First-principles data

PBE0-D3(BJ) predicts that the gas-phase reaction GeH3(SMe) → GeH2 + MeSH has a magnitude of the transition state's imaginary frequency of 1002 cm-1, a Ge-H distance in the transition state (breaking bond) of 1.630 Å, a Ge-S distance in the transition state (breaking bond) of 2.475 Å and a S-H distance in the transition state (forming bond) of 1.719 Å. ωB97M-V//ωB97X-D3(BJ) gives the gas-phase abstraction Cu(acac)2 + H → Cu(CH3C(O)CHC(CH2)O)(acac) + H2 (acac: acetylacetonate) a Eckart tunneling factor at the highest transition state (100 °C) of 4.6, a Eckart tunneling factor at the highest transition state (200 °C) of 2.5, a Eckart tunneling factor at the highest transition state (300 °C) of 1.9 and a Eckart tunneling factor at the highest transition state (400 °C) of 1.6. DFT-r2SCAN gives O vacancy in amorphous In–Zn–O with a cation ratio In:Zn of 1:2 (156-atom sample no. 5) (remark: a learned potential made the glass; not checked against measurements; the RPA puts such levels lower in energy; the neutral vacancy may ionise in a larger cell) a transition level below conduction band (+2/0, between each charge's most stable site) of -0.37 eV. r²SCAN+rVV10 gives tetrakis(dimethylamido)hafnium adsorbed on a full inhibitor layer of bis(dimethylamino)dimethylsilane (bound by SiMe2(NMe2)2 + H* → SiC4H12N* + C2H7N; 1.7 per nm²), less one molecule per cell, on amorphous HfO2 film surface with an areal OH density of 6.7/nm² (1.19 nm² cell) (remark: not checked against measurements; one patch of a glass that a learned potential made) a molecular adsorption energy (negative if bound) of -1.45 eV.